Computed values

Mg2CdZnSe4 in P-42m was studied in PBEsol+U, where its atomic volume equals 25.7 Å3/atom.